Calculated properties

According to rev-vdW-DF2, Ni(iPr-amd)2 adsorbed on Al/Ni-terminated NiAl(110) precovered with 0.6 iPr-amd per nm² (1.64 nm² cell, iPr-amd: N,N'-diisopropylacetamidinate) (remark: the layer rearranges into a higher form than its reference, and a lower one may exist) has a nearest-neighbour distance from adsorbate Ni to surface Ni of 2.32 Å, a minimum bond length from adsorbed-species nickel to surface aluminum of 2.61 Å, a minimum bond length from adsorbed-species nitrogen to surface aluminum of 1.97 Å and a longest Ni-N bond length in the adsorbate of 2.20 Å.